| Crystal | Symmetry | Case | Functional | Remark | Result |
|---|---|---|---|---|---|
| Al | Fm3̄m | zirconium atoms randomly occupying aluminum lattice sites, c = 12.0/100 per lattice site, no phonons, direction-averaged | PBEsol + Kubo-Greenwood | - | residual resistivity 67.1 μΩ cm; residual resistivity per defect concentration 5.6 μΩ cm per % of sites |
| fluorinated monoclinic HfO₂(1̄11) surface (18.3 F/nm²) | - | reacted SF4 (split into F3S (with no bond to the surface) and F (on Hf)), adsorbed at a surface density of 0.76 × 10¹⁴ per cm² | r2SCAN on r2SCAN+rVV10 geometries | the surface is metastable, as it has a lower form; other products may be lower | shift of the vacuum level by the adsorbate (relative to the adsorbate-free surface) -0.73 eV |
| bare TiN(100) | - | one impact of a neutral 50 eV Ar atom, incident at 55° from the normal, on a line that passes 1.89 Å from N at the top and 1.72 Å from Ti 0.2 Å below the top, slab at 0 K, at the moment of the greatest force on the projectile | PBEsol on r2SCAN geometries | not checked against measurements; one trajectory, not a mean | potential energy (relative to the slab at rest and the projectile far away) 14.34 eV |
| alpha-cristobalite SiO₂ (101) surface carrying 4.9 × 10¹⁴ single silanols/cm² | - | band of the O-H stretch of weakly hydrogen-bonded OH bonded to Si (the higher in wavenumber of 2 such; 2 modes per cell) at the reacting site before the step O-H* + SiMe3(NMe2) → O-SiMe3* + HNMe2, 1.6 nm² surface cell | r2SCAN+rVV10 | - | mean length of the stretching bonds 0.964 Å; Cartesian force constant between the bond's two atoms (along the bond) 48.9 eV/Å²; hydrogen-bond length from H to O 2.55 Å |
| S-covered Cu(100) at a coverage of 11.8 S atoms/nm², starting from the clean surface | - | 1.01 nm² supercell | r2SCAN+rVV10 | a rebuilt layer, which a real surface needn't reach | mean Bader charge before the modification (lifted surface Cu bonded to 2 S of the added atoms) -0.02 e; mean Bader charge after the modification (lifted surface Cu bonded to 2 S of the added atoms) 0.38 e; mean length of the intact back bonds to Cu before the modification (lifted surface Cu bonded to 2 S of the added atoms) 2.518 Å; mean length of the intact back bonds to Cu after the modification (lifted surface Cu bonded to 2 S of the added atoms) 2.624 Å |
| Mo3Si | Pm-3n | interstitial Cl, most stable site, Cl next to 1 Si and 3 Mo, Cl taken from Cl2 gas | r2SCAN meta-GGA | not checked against measurements | solution energy (without zero-point energy) 7.63 eV; solution energy (with zero-point energy) 7.69 eV |
| CHOH on O-precovered Ru(101̄5) (8.9 O/nm²) | - | supercell area of 1.35 nm² | optB88-vdW//rev-vdW-DF2 | the same calculation in rev-vdW-DF2 missed its lab check on clean surfaces; the search may have missed a lower arrangement of the layer | formation energy (against CH4(g), H2O(g) and H2(g)) 1.26 eV; change in adsorption energy from the clean surface (positive if weaker) 0.41 eV |
| [Sn(C₂H₃O₂)₂(OH)₂(H₂O)₂] in water | - | octahedral, singlet, ligand bound by 2 carboxyl O; ligand, in any protonation state: acetate | B3LYP-D4/C-PCM with no outer waters | - | highest harmonic wavenumber 3784 cm-1 |
| amorphous InGaO_x (In/Ga = 2/1) | - | O atom (bonded to 3 In; to 3 In and 1 Ga without the defect; 2.35 Å from the defect) at an O vacancy (charge +2; the missing O was bonded to 2 In and 1 Ga; nearest metals Ga at 2.0 Å, In at 2.2 Å, In at 2.6 Å, In at 3.0 Å and Ga at 3.4 Å) | r2SCAN meta-GGA | not checked against measurements; a learned potential made the glass; without the cell's charged background, about 0.2 eV higher per unit of positive charge; with the core hole its sign may differ | initial-state O 1s binding-energy shift (relative to its element's mean in the defect-free film) 0.05 eV; initial-state O 1s binding-energy shift (relative to the same atom without the defect) 0.23 eV |
| LiNbO3-type LiTaO₃ | - | bromine substitutional on oxygen (Br_O) | r2SCAN meta-GGA | - | Bader charge of the Br atom (defect charge +5) 1.07 e; Bader charge of the Br atom (defect charge +3) 0.26 e; Bader charge of the Br atom (defect charge +1) -0.62 e |
| the gas-phase protolysis Al(C2H5)(OH)2 + H2O → Al(OH)3 + C2H6 | - | - | PBE0-D3(BJ)//ωB97X-D3(BJ) | the same calculation in ωB97M-V missed its lab check on activation energies | activation enthalpy at 298 K (from separated reactants, singlet path) -14.1 kJ/mol |
| amorphous multicomponent oxide with In, Ga and Zn cations in a mole ratio of 3:1:2 | - | In atom (bonded to 5 O and 1 H; to 6 O without the defect; 2.16 Å from the defect) at an O vacancy with one H 2.0 Å away (charge -1; as H on metal; the missing O was bonded to 3 In; the metals nearest to the vacant site are In at 1.7 Å, In at 1.7 Å, In at 2.2 Å, Ga at 3.6 Å and Ga at 3.6 Å) | LAK on r2SCAN geometries | such values missed their lab check, which had only other elements; a learned potential made the glass; metals trap two of the electrons, and in HSE06 such forms are almost never as stable as charge +1 | quadrupole coupling C_Q of ¹¹⁵In -126 MHz |
| amorphous In-Ga-Zn oxide (In:Ga:Zn = 3:1:1) | - | Ga atom (neighbours O at 1.82, 1.88 and 1.92 Å; H at 1.62 Å; nearest metal Ga at 3.09 Å; 1.62 Å from the defect) at an O vacancy holding two H (charge +2; as one H on metal and a hydroxyl; the missing O was bonded to 2 In and 1 Ga; nearest metals Ga at 1.7 Å, In at 2.3 Å, In at 2.9 Å, In at 3.3 Å and Zn at 3.4 Å) | r2SCAN ΔSCF | not checked against measurements; a learned potential made the glass; includes a lasting rearrangement of the glass; without the cell's charged background, about 0.2 eV higher per unit of positive charge | core-level Ga 2p binding-energy shift (relative to its element's mean in the defect-free film) 0.67 eV |
| the second transition state in the aqueous oxidation of the Si-H bond of SiH2(GeH3)-H (a cluster model of SiGe) by H2O2 with HF | - | 3 further explicit waters, etchant at 1 mol/L, its parts already together, multistep oxidation; at this point: H-O forms, Si-H breaks and O-O breaks | ωB97M-V/SMD//B3LYP-D4 | - | Si-H Wiberg bond order (bond to the leaving group) 0.71; intrinsic atomic orbital charge on the central Si 0.69 e; intrinsic atomic orbital charge on the leaving H -0.14 e |
| bare monoclinic ZrO2(001) | - | ordered monolayer of C6H6O (R-OH → RO* + H*, R = phenyl, H* on a surface anion), 2.48 molecules per nm², 2 per cell | optB88-vdW on rev-vdW-DF2 geometries | this kind of calculation missed its lab check; such changes were mostly too negative; the surface may rebuild to a lower form | change in work function on coating (the step in the vacuum level, with no band bending) -0.56 eV |
| aqueous [Co(C2H8N2)3]²⁺ | - | octahedral, quartet, ligand bound by 6 amine N; ligand, in any protonation state: ethylenediamine | B3LYP-D4/C-PCM with no outer waters | - | bond length from Co to the ligand's amine N 2.192 Å |